Simulation summary

SevenNet-l3i5 (machine-learned potential) predicts that InLiO [P$\bar{4}$2m] has a V/N of 17.5 Å³/atom.